Simulation summary

Ti3Re2AuHg intermetallic (Cmmm)
functional: DFT (r2SCAN)
shear modulus: 75 GPa
Young's modulus: 197 GPa

HfZnAsN (R-3m)
functional: DFT (r2SCAN)
shear modulus: 57 GPa
Young's modulus: 149 GPa

BePtBr6 (beryllium platinum bromide) (P-1)
functional: DFT (r2SCAN)
shear modulus: 4 GPa
Young's modulus: 10 GPa

wurtzite-derived zinc titanium nitride
functional: r²SCAN+rVV10
shear modulus: 60 GPa
Young's modulus: 161 GPa

ScTaC2 (scandium tantalum carbide) (Fd-3m)
functional: DFT (r2SCAN)
shear modulus: 188 GPa
Young's modulus: 450 GPa

zinc-blende CoO (F-43m)
functional: r²SCAN+U
shear modulus: 37 GPa
Young's modulus: 102 GPa
measured: CoO (Fm-3m): Young's modulus = 170 GPa (before the drop near the Néel temperature); CoO (cubic, Fm-3m): shear modulus = 71.3 GPa (single crystal, 298 K, Hill average from single-crystal moduli)

Ba2Sc4Os2SnGe (P4/nmm)
functional: DFT (r2SCAN)
shear modulus: 32 GPa
Young's modulus: 80 GPa

CuCo3Si4O10Cl3 (Cm)
functional: r²SCAN+U+rVV10
shear modulus: 27 GPa
Young's modulus: 71 GPa

Zr3Ta2Ga3C (zirconium tantalum gallium carbide) (P63/mcm)
functional: DFT (r2SCAN)
shear modulus: 105 GPa
Young's modulus: 258 GPa

ThNbB4 (thorium niobium boride) (Cmmm)
functional: DFT (r2SCAN)
shear modulus: 173 GPa
Young's modulus: 407 GPa

La2Si3 (lanthanum silicide) (Imm2)
functional: DFT (r2SCAN)
shear modulus: 33 GPa
Young's modulus: 87 GPa

YGe2 (yttrium germanide) (Cmcm)
functional: DFT (r2SCAN)
shear modulus: 50 GPa
Young's modulus: 123 GPa

Ca3Ag3Mg4F17 (calcium silver magnesium fluoride) (Pmc21)
functional: r²SCAN+rVV10
shear modulus: 39 GPa
Young's modulus: 99 GPa

W4PtC3 (tungsten platinum carbide) (P-6m2)
functional: DFT (r2SCAN)
shear modulus: 224 GPa
Young's modulus: 558 GPa

Ni2MoO6 (nickel molybdenum oxide) (Pbcn)
functional: r²SCAN+U
shear modulus: 51 GPa
Young's modulus: 136 GPa

Ca3Ag2Sn2P4 (calcium silver tin phosphide) (P-3m1)
functional: r²SCAN+rVV10
shear modulus: 21 GPa
Young's modulus: 56 GPa